{"formula": "the reaction Pt(MeCp)(CH3)2* → Pt(CH3)2* + (MeCp)* on Si-terminated PtSi(011) (axes b < a < c)", "xc": "rev-vdW-DF2", "remark": "the barrier may be far too high, as the path may not begin at the reactant's lowest pose", "dTS(Pt-C), breaking bond [Å]": 2.60, "rigid-slab imaginary frequency at the first-order saddle point, given as a positive number [1/cm]": 79, "net Bader charge on the adsorbate in the activated complex [e]": -1.31, "zero-point vibrational energy correction to the forward reaction barrier [eV]": -0.04}